Computed values

junction between the nitrogen-terminated (111) face of rock-salt TaN and the (111) face of face-centered cubic copper, stack given from the bottom upwards, 9:13 matched surface cells, coherency strain up to 1.2%, azimuthal misorientation 14° between successive crystals' close-packed rows; RPBE (remark: the same calculation in r2SCAN missed its lab check; an idealized interface; a layer is distorted or partly rebuilt; counted to the lower form of the bare face); adhesion energy of copper on TaN: 0.79 J/m^2
Rh2Si-terminated MnP-type RhSi(101) / 7 atomic planes of N-terminated rock-salt TiN(111) / Rh2Si-terminated MnP-type RhSi(101) junction, films in order from the bottom, supercell of 4/14/4 surface cells, strained ≤ 3.8% to match, close-packed rows of each film at 8° then 8° to those of the film below, no misorientation between the two leads; r2SCAN (remark: this method missed its lab check; an idealized interface; a lower structure may exist); Wad at the lower RhSi/TiN interface: 1.94 J/m^2